Calculated properties

## NbN (P-6m2, #187), Bi substitutional on N (Bi_N)
DFT-r2SCAN results
net Bader charge of bismuth: -0.59 e
Bi magnetic moment: 0 μB
trace of the relaxation volume tensor: 24.3 Å3
d_min(Bi-Nb): 2.48 Å
d_min(Bi-N): 2.97 Å

## MoSi2 (I4/mmm, #139), Bi substitutional on Mo (Bi_Mo)
DFT-r2SCAN results
net Bader charge of bismuth: 0.28 e
Bi magnetic moment: 0 μB
trace of the relaxation volume tensor: 19.5 Å3
d_min(Bi-Si): 2.81 Å
d_min(Bi-Mo): 3.20 Å

## Ni2Si (Pnma, #62), Bi diffusion by exchange with a vacancy, starting from Bi on Ni's site and a vacancy of Ni, whose lowest pair has Bi moved to Si's site, axes b < a < c
DFT-r2SCAN results
q_Bader(Bi) at the transition state: 0.24 e
μ(Bi) at the transition state: 0 μB
relaxation volume at the saddle point: 19.2 Å3
d_min(Bi-Ni) at the TS: 2.57 Å
d_min(Bi-Si) at the TS: 2.63 Å

## Bi on Ta's site in amorphous TaC, mean over sites
DFT-r2SCAN results
remark: a learned potential made the glass
Q_B(Bi): 0.53 e
Bader volume of Bi: 20.1 Å3
μ(Bi): 0 μB
shortest interatomic distance from Bi: 2.47 Å

## IrAl (Pm-3m, #221), Bi diffusion by exchange with a vacancy, on Ir's site, paired with a vacancy of Ir
DFT-r2SCAN results
Bader charge of Bi in the lowest-energy configuration: -0.31 e
magnetic moment of Bi in the lowest-energy state: 0 μB
relaxation volume Ω_rel of the lowest-energy state: 9.7 Å3
nearest bismuth-aluminum separation in the lowest-energy state: 2.70 Å
nearest bismuth-iridium separation in the lowest-energy state: 2.90 Å

## RhAl (Pm-3m, #221), Bi diffusion by exchange with a vacancy, on Rh's site, paired with a vacancy of Rh
DFT-r2SCAN results
q_Bader(Bi) at the transition state: -0.73 e
μ(Bi) at the transition state: 0 μB
relaxation volume at the saddle point: 20.0 Å3
d_min(Bi-Al) at the TS: 2.71 Å
d_min(Bi-Rh) at the TS: 2.91 Å

## NbC (Fm-3m, #225), Bi diffusion by exchange with a vacancy, on Nb's site, paired with a vacancy of Nb
DFT-r2SCAN results
q_Bader(Bi) at the transition state: 0.67 e
μ(Bi) at the transition state: 0 μB
relaxation volume at the saddle point: 14.3 Å3
d_min(Bi-C) at the TS: 2.23 Å